Calculated properties

At the vdW-DF level, BiCuNH (R3m) shows an E_form of 0.7 eV per atom.

According to PBEsol, Mg2MnSe3 (C2/m) (-1% biaxial strain in the (100) plane) has a me* of 0.44 mₑ.